Computed values

C8H10N2O3 (Cc), at 8 GPa by DD-r2SCANH => calculated smallest direct gap 4.191 eV